DFT results

* fourth intermediate in the aqueous cleavage of the Ti-O bond of Ti(OH)3-OSi(OH)3 (a cluster model of a silicate of Ti) by H2O2 (keeping its O-O bond), 3 further explicit waters, etchant at 1 mol/L, a path on which the metal first binds the new group; at this point: with the bond whole and a new group other than water on the metal: B3LYP-D4/C-PCM Ti-O bond distance (bond to the leaving group) 2.210 Å